First-principles data

1. Zr2Se3S, freestanding sheet, biaxial in-plane strain ε = +3%: GFN1-xTB (tight binding) (remark: doubtful) effective mass of electrons 1.24 mₑ